Q: What does r2SCAN ΔSCF give for the F–P complex (F<sub>C</sub>–P<sub>C</sub>) in 4H-silicon carbide (space group P6<sub>3</sub>mc, #186) (4H polytype, charge +2, on the C site with 4 Si at 1.89 Å, atom: F with 2 Si at 1.80 to 1.82 Å, part of the defect) (remark: such values missed their lab check, which had only other elements)?
A: The F 1s BE shift referenced to the fluorine-on-carbon defect with charge +1 is 0.41 eV, the initial-state contribution to the F 1s core-level shift relative to substitutional F on the C site in charge state +1 is 0.43 eV and the final-state screening term in ΔE<sub>B</sub>(F 1s) relative to F_C(q = +1) is -0.02 eV.

Task: estimate the DFT (LDA) result for antimony-doped zinc blende AlN, 25 at.% on the cation sublattice (fully relaxed Al<sub>36</sub>Sb<sub>12</sub>N<sub>48</sub> supercell, one special quasi-random structure) (remark: not checked against measurements).
Answer: energy referenced to the wurtzite polymorph 41.3 meV per formula unit